Relaxed structures from a DFT study of interstitial H near the interface of amorphous ZrO2 on amorphous Al2O3

They can include metastable forms and reference structures, such as a clean host or a free molecule. Learned potentials proposed many of the starting structures, and made any amorphous part.

A periodic cell (Al52HO158Zr40, charge -1), relaxed in HSE06:
251
Lattice="11 0 0 0 11 0 0 0 23.5601" pbc="T T T"
O 0.722 4.536 0.141
H 5.933 9.049 0.054
Zr 10.961 6.557 0.241
Zr 1.203 9.51 0.255
Zr 4.63 2.211 0.38
O 2.378 0.175 0.496
O 3.903 5.384 0.503
O 9.632 3.034 0.55
O 6.902 7.034 0.658
Zr 8.12 1.751 0.793
O 8.707 10.824 0.922
Zr 7.701 8.907 1.018
Zr 4.57 9.995 1.049
O 9.647 7.982 1.097
O 1.232 7.72 1.422
O 4.295 7.733 1.5
O 0.912 1.925 1.636
O 7.453 4.845 1.612
Zr 5.431 5.754 1.917
O 4.363 1.042 1.968
O 5.026 3.606 2.011
O 6.294 10.024 2.045
O 10.167 5.617 2.088
Zr 0.031 3.751 2.178
O 0.562 10.029 2.194
O 7.061 1.544 2.597
Zr 2.099 0.586 2.728
O 3.181 9.793 2.657
Zr 10.574 8.347 2.876
O 1.664 4.305 3.068
O 8.425 9.062 3.104
Zr 8.401 5.322 3.33
Zr 2.983 7.882 3.298
O 3.945 6.085 3.399
O 6.709 6.649 3.4
Zr 5.257 2.315 3.533
O 9.58 3.591 3.663
Zr 7.364 10.749 3.711
O 1.148 7.214 3.884
O 3.35 1.551 4.103
O 9.121 0.75 4.184
O 7.02 3.896 4.213
O 9.423 7.008 4.286
O 1.039 0.717 4.464
O 5.995 9.46 4.54
Zr 2.807 4.801 4.586
O 4.53 3.795 4.727
Zr 7.494 7.899 4.874
O 10.86 9.079 4.871
Zr 8.397 2.506 5.017
O 6.554 1.362 5.124
O 3.437 8.299 5.208
Zr 10.412 10.886 5.527
O 8.386 9.73 5.637
O 1.819 3.323 5.652
O 7.585 5.985 5.731
Zr 0.144 7.167 5.704
Zr 2.393 1.358 5.96
Zr 5.952 4.674 5.996
O 1.735 5.864 6.005
Zr 4.806 9.38 6.216
O 4.204 0.359 6.313
O 10.057 1.96 6.297
O 10.281 5.431 6.437
O 4.249 5.807 6.473
O 7.812 3.522 6.688
O 6.516 8.25 6.668
O 1.328 10.86 6.789
O 4.978 3.191 7.195
Zr 0.753 4.129 7.195
O 1.071 8.03 7.324
Zr 5.784 1.328 7.514
Zr 8.523 5.347 7.567
Zr 2.929 6.85 7.565
Zr 7.877 9.538 7.633
O 9.949 10.418 7.551
O 7.799 0.776 7.688
O 1.604 2.339 7.926
O 8.96 7.56 7.875
O 6.471 5.255 7.991
O 3.752 8.679 7.987
O 5.854 10.269 7.977
Zr 9.551 1.603 8.264
O 10.049 3.753 8.403
Zr 0.742 9.807 8.407
O 1.646 5.427 8.456
O 3.998 0.958 8.892
Zr 5.126 4.193 9.015
O 6.166 2.378 9.27
O 4.124 6.041 9.435
O 0.001 0.715 9.506
O 8.632 5.596 9.585
O 8.437 9.491 9.628
Zr 4.311 10.014 9.558
Zr 2.262 1.742 9.76
O 3.25 3.611 9.752
O 2.186 10.391 9.788
Zr 9.402 7.517 9.954
O 0.071 8.687 10.016
O 8.979 2.207 10.112
O 5.787 8.51 10.189
O 2.289 7.382 10.306
Zr 2.197 5.331 10.436
Zr 9.633 4.098 10.618
O 0.841 3.792 10.651
O 5.763 10.964 10.747
O 5.617 4.058 11.061
O 10.593 6.11 11.115
Zr 4.484 7.269 11.081
Zr 5.592 1.909 11.156
Zr 7.26 9.687 11.234
O 3.656 9.102 11.446
Zr 10.178 0.874 11.45
O 3.68 1.617 11.463
Zr 1.548 8.94 11.547
O 8.381 7.891 11.616
O 1.276 1.465 11.728
O 8.19 0.416 11.946
O 8.259 4.487 12.142
O 10.185 2.753 12.245
O 3.244 5.904 12.195
O 6.152 6.577 12.214
Al 6.539 4.85 12.273
O 10.937 10.119 12.279
Al 0.882 3.21 12.359
Al 2.705 1.24 12.919
Al 10.767 6.301 12.872
O 6.434 2.139 12.97
O 1.134 7.473 13.017
Al 7.521 7.38 13.138
O 0.653 4.801 13.241
O 6.956 9.137 13.2
O 2.092 10.486 13.392
Al 8.094 1.376 13.527
O 2.196 2.917 13.542
O 9.095 6.358 13.698
O 9.808 0.769 13.84
Al 2.74 6.596 13.8
O 4.207 0.674 13.854
O 6.626 4.665 14.037
Al 8.41 4.592 14.129
O 3.533 8.203 14.134
Al 0.295 10.686 14.053
Al 5.594 1.545 14.439
O 8.649 2.858 14.441
Al 3.549 10.028 14.433
O 7.015 0.494 14.728
O 4.373 5.894 14.652
Al 1.501 4.09 14.849
O 6.757 7.339 14.911
Al 6.838 9.727 14.863
O 0.837 1.208 15.064
Al 10.211 2.139 15.081
Al 4.889 7.564 15.177
Al 5.404 4.657 15.292
O 1.937 5.836 15.259
O 5.156 9.517 15.42
O 10.79 9.669 15.419
O 5.211 2.872 15.545
O 10.815 3.844 15.515
O 8.209 9.194 15.841
O 8.415 5.231 15.963
O 2.997 10.763 15.962
Al 8.193 7.321 16.07
Al 2.153 1.327 16.224
O 2.36 3.182 16.168
O 9.96 7.108 16.394
O 9.607 1.237 16.479
Al 10.214 5.2 16.625
Al 9.306 10.439 16.558
Al 0.022 8.489 16.719
O 4.312 7.392 16.84
O 5.827 4.906 17.05
Al 2.203 6.265 16.998
Al 4.309 10.316 17.169
O 5.223 0.778 17.326
Al 5.471 2.447 17.31
O 1.597 7.945 17.36
O 7.221 2.871 17.544
Al 7.611 4.689 17.506
O 0.659 5.556 17.578
Al 8.491 1.679 17.736
O 7.348 7.143 17.653
O 7.987 0.007 17.78
O 2.389 1.539 17.934
O 10.324 9.733 17.855
Al 2.482 3.38 17.964
Al 5.611 7.64 17.977
O 9.529 4.372 18.098
O 3.134 5.188 18.053
O 5.543 9.373 18.156
O 2.961 10.084 18.425
O 4.342 3.172 18.538
Al 4.836 4.99 18.601
Al 2.084 8.684 18.9
Al 6.897 10.229 18.879
O 1.101 3.584 19.124
O 9.168 2.023 19.295
Al 0.09 5.1 19.264
O 7.591 5.135 19.251
O 5.274 6.588 19.314
Al 8.031 6.955 19.422
Al 2.592 0.535 19.456
Al 10.607 10.384 19.515
O 7.737 8.845 19.605
Al 8.777 3.813 19.744
O 9.763 6.796 19.671
O 0.782 0.649 19.769
O 0.627 8.983 19.875
O 6.667 0.465 20.194
O 2.986 7.93 20.191
O 1.083 6.225 20.297
O 2.665 2.06 20.437
Al 0.895 2.347 20.377
O 5.263 4.435 20.396
Al 3.896 3.252 20.6
Al 8.26 1.246 20.673
O 10.207 4.183 20.744
Al 10.975 7.558 20.672
O 9.392 10.753 20.707
O 3.621 10.706 20.794
O 7.724 2.996 20.905
Al 5.756 6.055 21.086
Al 2.667 6.338 21.076
O 7.248 6.995 21.102
Al 7.217 8.726 21.293
Al 3.929 8.945 21.318
O 5.621 9.418 21.314
Al 5.236 0.294 21.366
O 2.939 4.567 21.394
O 4.992 2.235 21.587
Al 6.351 3.422 21.802
O 4.389 6.948 21.872
O 0.436 2.429 22.112
O 8.404 1.139 22.429
O 0.058 8.063 22.38
O 6.447 5.037 22.477
Al 10.33 3.844 22.583
O 8.266 9.221 22.573
Al 9.347 10.655 22.601
O 2.047 6.433 22.812
O 9.373 5.451 22.953
O 3.191 8.898 23.027
O 0.077 10.936 23.013
O 5.122 0.324 23.165
Al 2.505 4.587 23.17
O 2.772 2.809 23.449
Al 1.274 1.532 23.457
O 6.557 2.695 23.484
Al 3.596 7.11 23.512
Al 7.718 5.618 23.553

A periodic cell (Al104HO316Zr80, charge +1), relaxed in HSE06:
501
Lattice="11 11 0 -11 11 0 0 0 23.5601" pbc="T T T"
Al 3.276 7.113 0.087
O 0.706 4.486 0.173
Zr 0.023 6.534 0.178
O 0.7 15.499 0.158
Zr 0.004 17.538 0.18
Al 3.233 18.111 0.182
O -3.839 7.285 0.436
Zr 1.099 9.45 0.398
Zr 4.616 13.219 0.435
Zr 1.074 20.448 0.42
O 7.096 7.225 0.51
Zr -6.377 13.214 0.456
O -1.405 14.075 0.524
O -1.398 3.056 0.556
O 3.734 5.387 0.553
O -8.716 11.131 0.557
O 2.288 11.134 0.588
O 3.716 16.393 0.588
Zr -2.895 12.783 0.807
Zr 8.109 12.768 0.83
Zr 4.467 9.963 1.05
O -0.9 8.269 1.062
Zr -2.94 8.921 1.065
Zr 8.02 8.881 1.061
Zr -6.515 9.954 1.121
O -0.916 19.263 1.068
O 1.656 7.538 1.26
O 1.651 18.537 1.287
O 4.366 7.737 1.432
O -2.42 10.942 1.39
O 8.563 10.915 1.415
O -6.633 7.733 1.492
O -3.601 5.009 1.607
O -3.601 15.959 1.599
O 0.862 1.941 1.708
O 6.297 9.781 1.747
O 0.853 12.938 1.679
O -4.685 9.787 1.777
Zr -5.688 5.73 1.946
Zr 5.324 5.759 1.906
O -6.682 12.024 2.007
O 4.335 12.039 1.998
O -6.021 14.622 2.01
O 4.979 14.633 2.024
O -0.788 5.837 2.11
O -0.788 16.841 2.113
Zr -0.003 3.815 2.197
Zr -0.004 14.798 2.176
O 0.743 9.802 2.387
O 0.722 20.811 2.387
O -4.077 12.587 2.548
O 6.947 12.591 2.594
O -7.716 9.834 2.733
O 3.303 9.835 2.692
Zr -8.932 11.579 2.786
Zr 2.069 11.571 2.767
O 1.583 4.322 3.139
Zr -0.369 8.059 3.076
O -2.504 8.947 3.118
O 8.482 8.92 3.113
O 1.579 15.307 3.125
Zr -0.377 19.041 3.08
Zr 2.97 7.9 3.252
Zr 2.973 18.895 3.31
Zr -2.731 5.337 3.413
O 3.919 6.104 3.381
O -4.362 6.697 3.384
O 6.644 6.679 3.381
Zr 7.421 10.757 3.425
Zr -2.733 16.327 3.397
O 3.916 17.096 3.42
Zr -3.583 10.784 3.462
O -1.53 3.597 3.582
Zr 5.17 13.346 3.61
Zr -5.817 13.354 3.608
O -1.522 14.595 3.571
O 1.238 7.095 3.914
O 1.238 18.078 3.925
O -7.709 12.572 4.126
O 3.287 12.559 4.121
O -1.93 11.731 4.178
O 9.044 11.702 4.213
O -4.053 14.911 4.22
O 6.937 14.921 4.214
O -1.618 6.948 4.386
O -1.617 17.938 4.393
O -4.942 9.566 4.468
O 6.078 9.577 4.468
O -10.017 11.716 4.479
O 0.977 11.717 4.469
Zr 2.689 4.957 4.648
Zr 2.666 15.937 4.647
O -6.572 14.882 4.715
O 4.41 14.871 4.72
Zr 7.463 7.94 4.881
Zr -3.538 7.95 4.87
O -0.123 8.956 4.977
Zr -2.642 13.493 5.019
Zr 8.339 13.485 5.018
O -0.108 19.949 4.97
O 3.478 8.38 5.129
O -4.488 12.413 5.094
O -7.533 8.364 5.183
O 6.465 12.459 5.158
Zr -0.611 10.832 5.525
Zr 10.395 10.818 5.534
O -2.541 9.685 5.642
O 1.834 3.38 5.684
O -3.478 5.979 5.695
O 8.49 9.625 5.667
O 1.815 14.371 5.686
O -3.48 16.978 5.714
Zr -8.664 12.386 5.983
Zr 2.325 12.38 5.974
Zr -5.152 15.736 6.002
Zr 5.842 15.735 5.993
Zr -0.08 7.15 6.073
Zr -0.086 18.141 6.08
O 1.62 5.921 6.163
Zr -6.204 9.449 6.167
Zr 4.783 9.445 6.151
O 1.615 16.912 6.168
O -0.987 1.923 6.272
O -0.771 5.179 6.304
O -6.845 11.414 6.306
O 4.137 11.407 6.312
O -0.994 12.918 6.282
O -0.774 16.168 6.311
O 4.166 5.878 6.465
O 4.167 16.875 6.473
O -3.252 3.482 6.684
O -4.478 8.322 6.654
O 6.506 8.322 6.654
O -3.259 14.474 6.691
O -9.716 10.858 6.783
O 1.271 10.859 6.777
Zr 0.757 4.128 7.234
O -6.097 14.25 7.206
O 4.903 14.258 7.204
Zr 0.759 15.127 7.25
O 1.121 8.09 7.448
O 1.123 19.09 7.445
Zr -2.481 5.254 7.517
Zr -5.26 12.405 7.493
Zr 5.747 12.412 7.458
Zr -2.481 16.247 7.53
O -1.592 7.31 7.639
Zr -3.18 9.714 7.575
Zr 7.813 9.71 7.577
O -1.086 10.457 7.581
O 9.922 10.457 7.584
Zr 2.891 6.898 7.679
O -3.227 11.817 7.677
O 7.78 11.813 7.652
Zr 2.897 17.902 7.669
O -1.584 18.294 7.652
O 1.584 2.311 7.927
O -5.172 10.346 7.931
O 5.825 10.357 7.925
O 1.576 13.31 7.935
O -4.547 5.289 7.964
O -7.21 8.729 7.976
O 3.784 8.729 7.958
O -4.551 16.279 7.98
Zr -1.438 1.612 8.252
Zr -1.441 12.611 8.267
O -0.972 3.728 8.415
O -0.968 14.727 8.428
O 1.579 5.445 8.542
Zr 0.736 9.875 8.455
O 1.579 16.46 8.548
Zr 0.744 20.869 8.459
O -6.983 12 8.898
O 4.017 12.009 8.912
Zr -5.878 15.226 9.039
Zr 5.133 15.233 9.031
O -4.822 13.422 9.242
O 6.185 13.424 9.228
O 4.113 6.054 9.441
O -0.001 0.723 9.519
O -2.377 5.585 9.545
O -2.623 9.26 9.479
O 8.379 9.257 9.477
Zr 4.325 10.045 9.535
O -0.011 11.719 9.528
O 4.122 17.063 9.451
Zr -6.671 10.039 9.553
O -2.375 16.585 9.555
O 3.24 3.632 9.784
O -8.792 10.425 9.798
O 2.202 10.43 9.79
Zr -8.721 12.773 9.779
Zr 2.283 12.785 9.787
O 3.248 14.643 9.759
Zr -1.529 7.447 9.908
Zr -1.523 18.444 9.917
O 0.067 8.709 10.039
O 0.074 19.705 10.042
O -2.035 2.186 10.117
O -2.034 13.191 10.131
O -5.215 8.518 10.189
O 5.78 8.517 10.168
O 2.307 7.402 10.282
O 2.312 18.402 10.312
Zr 2.164 5.336 10.484
Zr 2.185 16.335 10.484
O 0.832 3.749 10.633
Zr -1.382 4.068 10.612
Zr -1.374 15.075 10.627
O -5.145 10.968 10.682
O 5.837 10.961 10.692
O 0.855 14.76 10.657
O -0.367 6.083 11.088
Zr -6.509 7.286 11.101
Zr 4.486 7.29 11.08
Zr -5.374 12.899 11.125
Zr 5.622 12.898 11.105
O -5.385 15.051 11.074
O 5.621 15.054 11.066
O -0.369 17.082 11.111
Zr -3.697 9.627 11.19
Zr 7.293 9.622 11.184
O 3.667 9.127 11.437
Zr -0.8 0.862 11.455
O -7.324 9.128 11.454
Zr -0.796 11.877 11.472
O -7.278 12.574 11.459
O 3.713 12.627 11.464
O -2.536 7.863 11.592
Zr 1.566 8.958 11.553
O -2.539 18.865 11.592
Zr 1.574 19.948 11.567
O 1.303 1.451 11.727
O 1.305 12.465 11.742
O -2.759 11.345 11.93
O 8.24 11.338 11.914
O -2.735 4.477 12.136
O -2.738 15.48 12.136
O 3.267 5.934 12.197
O -4.814 6.573 12.208
O 6.182 6.582 12.194
O 3.272 16.925 12.217
O -0.809 2.736 12.252
Al 0.891 3.187 12.345
Al -4.456 4.841 12.277
O -0.026 10.131 12.287
O -0.801 13.759 12.259
Al -4.457 15.853 12.273
O -0.03 21.12 12.284
Al 0.902 14.201 12.375
Al -0.217 6.3 12.854
Al -8.266 12.23 12.908
Al 2.743 12.239 12.92
O -4.53 13.102 12.943
O 6.481 13.109 12.923
Al -0.209 17.295 12.877
O 1.146 7.478 12.993
O 1.152 18.474 13.021
Al -3.431 7.36 13.116
Al -3.435 18.362 13.115
O 0.69 4.803 13.191
O -4.02 9.111 13.161
O 6.977 9.113 13.154
O 0.702 15.806 13.236
O -8.877 10.473 13.4
O 2.12 10.498 13.412
O 2.227 2.921 13.507
Al -2.882 12.346 13.515
Al 8.117 12.339 13.501
O 2.215 13.904 13.563
O -1.88 6.331 13.688
O -1.88 17.334 13.693
Al 2.766 6.623 13.79
O 4.254 11.661 13.824
O 9.817 11.743 13.844
O -1.164 11.771 13.841
Al 2.762 17.599 13.82
O -6.787 11.684 13.887
O -4.366 4.638 14.041
O -4.364 15.658 14.036
Al 0.322 21.675 14.044
Al -2.577 4.566 14.124
O 3.564 8.217 14.132
Al 0.33 10.693 14.059
Al -2.58 15.575 14.132
O -7.432 8.199 14.157
O -2.346 2.83 14.435
Al 3.589 10.041 14.434
Al -5.37 12.539 14.424
Al 5.636 12.541 14.397
O -2.347 13.841 14.442
Al -7.428 10.022 14.452
O 4.396 5.899 14.659
O -3.963 11.465 14.712
O 7.035 11.468 14.705
O 4.397 16.883 14.687
Al 1.523 4.12 14.791
Al -4.138 9.692 14.836
Al 6.865 9.694 14.829
O -4.214 7.347 14.911
O 6.785 7.347 14.903
Al 1.523 15.096 14.86
O 0.863 1.218 15.014
Al -0.778 2.127 15.067
O 0.845 12.204 15.103
Al -0.779 13.137 15.09
O 1.948 5.864 15.217
Al -6.08 7.549 15.202
Al 4.917 7.566 15.18
Al -5.585 15.65 15.293
Al 5.419 15.627 15.306
O 1.959 16.846 15.274
O -5.811 9.52 15.449
O 5.192 9.51 15.432
O -0.194 9.653 15.392
O -0.166 20.655 15.409
O -0.164 3.839 15.467
O -5.758 13.86 15.54
O -0.174 14.846 15.505
O 5.23 13.827 15.556
O -2.773 9.188 15.84
O 8.239 9.183 15.818
O -2.563 5.21 15.968
O -7.975 10.762 15.99
O 3.07 10.809 15.96
O -2.573 16.227 15.975
O 2.427 3.237 16.085
Al -2.794 7.32 16.09
Al -8.782 12.376 16.106
Al -2.79 18.316 16.082
Al 2.183 12.342 16.235
O 2.382 14.196 16.185
O -1.023 7.09 16.395
O -1.012 18.095 16.391
Al -1.678 10.434 16.535
Al 9.334 10.418 16.528
O -1.397 12.232 16.486
O 9.636 12.22 16.484
Al -0.757 5.185 16.595
Al -0.764 16.201 16.622
Al 0.049 8.472 16.681
Al 0.068 19.465 16.7
O 4.316 7.38 16.841
O -6.658 7.403 16.872
Al 2.264 6.282 16.952
Al 2.244 17.263 17.018
O -5.165 15.876 17.068
O 5.856 15.893 17.061
Al -6.631 10.326 17.174
Al 4.344 10.311 17.181
O 1.616 7.931 17.337
Al 5.493 13.416 17.325
Al -5.512 13.469 17.309
O -5.766 11.802 17.37
O 1.644 18.954 17.393
Al -3.359 4.64 17.492
O 0.727 5.498 17.506
O 5.291 11.743 17.468
O 7.242 13.843 17.509
Al -3.37 15.686 17.515
O -3.764 13.869 17.55
O 0.702 16.526 17.562
O -3.636 7.162 17.683
Al 8.496 12.645 17.728
Al -2.511 12.666 17.746
O -3.649 18.146 17.671
O -0.65 9.718 17.811
O -2.984 10.984 17.816
O 8.025 10.966 17.804
O -8.652 12.622 17.811
O -0.66 20.692 17.821
Al 2.481 3.461 17.882
O 2.459 12.544 17.944
O 3.183 5.2 18.02
Al -5.369 7.644 18.017
Al 5.606 7.619 17.996
Al 2.52 14.386 17.977
O -1.403 4.355 18.106
O -1.433 15.396 18.123
O 3.181 16.187 18.081
O 5.538 9.344 18.19
O -5.438 9.382 18.226
O 2.969 10.066 18.398
O -7.986 10.146 18.509
Al 4.863 4.976 18.63
O -6.669 14.161 18.573
O 4.391 14.171 18.578
Al 4.891 15.985 18.626
Al 2.123 8.652 18.883
Al -4.04 10.189 18.928
Al 6.881 10.236 18.888
Al 2.144 19.698 18.935
O 1.186 3.586 19.128
O -3.383 5.085 19.235
Al 0.131 5.072 19.192
Al -8.559 11.646 19.234
O 1.147 14.554 19.155
Al 0.126 16.058 19.238
O -1.927 2.035 19.315
O -1.877 13.065 19.313
O -3.406 16.125 19.262
O -5.691 6.586 19.364
O 5.281 6.571 19.352
Al -2.969 6.908 19.443
Al -0.315 10.377 19.424
Al 2.667 11.501 19.448
Al -0.384 21.381 19.424
Al -2.996 17.959 19.46
O 0.703 0.727 19.668
O -1.234 6.746 19.665
O -3.265 8.803 19.705
O 7.648 8.842 19.694
O -1.265 17.869 19.683
Al -2.19 3.804 19.769
O 0.648 8.962 19.833
O 0.847 11.625 19.758
Al -2.213 14.84 19.774
O 0.673 20.037 19.877
O 1.133 6.216 20.167
O 3.02 7.912 20.182
O 1.118 17.251 20.187
O 3.041 18.935 20.222
O -4.298 11.395 20.275
O 6.663 11.41 20.278
Al 0.877 2.405 20.41
O -8.336 12.93 20.448
Al 0.983 13.304 20.398
O -5.713 15.405 20.442
O 5.328 15.423 20.444
O 2.736 13 20.467
Al -7.086 14.165 20.549
Al 0.014 7.518 20.607
O -1.561 10.799 20.57
O 9.401 10.776 20.602
Al 3.962 14.211 20.587
Al 0.008 18.569 20.621
O -0.702 4.102 20.734
Al -2.742 12.285 20.701
Al 8.217 12.266 20.723
O 3.713 10.624 20.767
O -0.777 15.233 20.754
Al 2.688 6.283 21.02
O -7.344 10.607 21.027
O -3.222 14.024 21.02
Al 2.677 17.293 21.035
O 7.822 14.036 21.067
Al -5.277 6.049 21.17
Al 5.698 6.06 21.162
O -3.725 6.918 21.152
O -3.766 17.957 21.164
O 2.939 4.475 21.35
Al -3.718 8.645 21.408
Al 7.215 8.69 21.398
Al 3.931 8.869 21.393
Al 5.238 11.268 21.45
O 2.971 15.519 21.367
Al -6.992 8.72 21.504
Al -5.637 11.253 21.503
O -5.324 9.344 21.597
O -5.981 13.163 21.563
O 5.043 13.219 21.611
O 5.629 9.353 21.697
H -7.923 11.03 21.669
Al -4.678 14.437 21.818
O 4.296 6.919 21.933
Al 6.364 14.442 21.866
O -6.665 6.92 21.958
O 0.429 13.402 22.107
O 0.429 2.38 22.15
O 0.037 8.014 22.309
Al -1.498 10.646 22.324
O 0.06 19.05 22.332
Al 9.472 10.62 22.353
O -2.565 12.025 22.477
O 8.412 12.006 22.503
Al -0.685 3.817 22.596
O -4.627 5.055 22.593
O -2.612 9.31 22.593
O 8.358 9.276 22.607
Al -0.68 14.839 22.566
O -4.631 16.045 22.565
O 1.932 6.315 22.67
O 1.941 17.338 22.688
O -1.601 5.452 22.945
O -1.612 16.486 22.965
Al 2.472 4.52 23.127
O -7.86 8.89 23.115
O 3.098 8.908 23.058
O 0.04 10.934 23.078
Al 2.469 15.53 23.134
O 0.012 21.924 23.101
O 5.056 11.333 23.23
O -5.898 11.298 23.257
Al 1.231 1.532 23.545
Al -3.271 5.697 23.529
Al 1.245 12.524 23.506
O -8.243 13.747 23.455
O -4.467 13.67 23.477
O 6.553 13.685 23.528
O 2.747 13.762 23.453
Al -3.289 16.674 23.525
